cubic RuIn31Sb32 in P-43m by r2SCAN+rVV10 -> shear modulus 22 GPa, Young's modulus 56 GPa
monoclinic La2(CN2)3 in C2/c by DFT-r2SCAN -> shear modulus 27 GPa, Young's modulus 73 GPa
orthorhombic Ti3ON in Imm2 by DFT (LDA) -> shear modulus 99 GPa, Young's modulus 258 GPa
trigonal Mn2ZrSe6 in P-3m1 by r2SCAN+rVV10 -> shear modulus 23 GPa, Young's modulus 56 GPa
monoclinic In31VTe16S32 in Cm by r2SCAN+rVV10 -> shear modulus 13 GPa, Young's modulus 32 GPa
monoclinic Cu2VO3(AsO4) in Cm by r2SCAN+U+rVV10 -> shear modulus 41 GPa, Young's modulus 110 GPa
CaMgSb in I4/mmm by r2SCAN+rVV10 -> shear modulus 34 GPa, Young's modulus 82 GPa
Hg8Cd7WTe8S8 in P1 by r2SCAN+rVV10 -> shear modulus 10 GPa, Young's modulus 27 GPa
NdIr2Ge2 in P4/nmm by DFT-r2SCAN -> shear modulus 59 GPa, Young's modulus 158 GPa
monoclinic Ta6Nb3Ru in P2_1/m by DFT-r2SCAN -> shear modulus 56 GPa, Young's modulus 154 GPa
monoclinic Hf5N2 in C2/c by DFT (LDA) -> shear modulus 93 GPa, Young's modulus 239 GPa
NiAs-type CrSb by DFT-r2SCAN -> shear modulus 49 GPa, Young's modulus 121 GPa
Pb3TiO5 in P21 by r2SCAN+rVV10 -> shear modulus 24 GPa, Young's modulus 58 GPa
H10B2N2 in Pc by DFT-r2SCAN -> shear modulus 6 GPa, Young's modulus 15 GPa
hexagonal MgPtCd in P6_3/mmc by DFT-r2SCAN -> shear modulus 29 GPa, Young's modulus 79 GPa
stannite Ag2CdSnS4 by DFT-r2SCAN -> shear modulus 14 GPa, Young's modulus 40 GPa
Sc7NbB24O48 in P1 by DFT-r2SCAN -> shear modulus 27 GPa, Young's modulus 67 GPa
monoclinic Ba2V3O9 in P2_1 by r2SCAN+U -> shear modulus 31 GPa, Young's modulus 77 GPa
antiperovskite La3InC by r2SCAN+rVV10 -> shear modulus 39 GPa, Young's modulus 97 GPa
monoclinic Sc3TeSe in P2_1/m by DFT-r2SCAN -> shear modulus 33 GPa, Young's modulus 86 GPa
orthorhombic HoNiHg in Cmcm by DFT-r2SCAN -> shear modulus 34 GPa, Young's modulus 89 GPa
rhombohedral NaSrBr3 in R-3 by DFT-r2SCAN -> shear modulus 7 GPa, Young's modulus 19 GPa
antiperovskite Mn3ZnN in Pm-3m by DFT-r2SCAN -> shear modulus 79 GPa, Young's modulus 197 GPa
cubic CaHg3Te4 in P-43m by r2SCAN+rVV10 -> shear modulus 7 GPa, Young's modulus 18 GPa